Mg$_4$CuGa (No. 97), (100) biaxial strain, ε = -1.5%; hybrid DFT (HSE06); computed E$_{gap}$: 0.0 eV
BeZn$_5$O$_6$ (No. 157); TASK; computed E$_{gap}$: 2.7 eV
Sc$_3$CuIn$_2$ (No. 123); HSE12; computed E$_{gap}$: 0.0 eV
Sc2CdO4 (R3m); r²SCAN+D3(BJ)-ATM; computed E$_{gap}$: 2.7 eV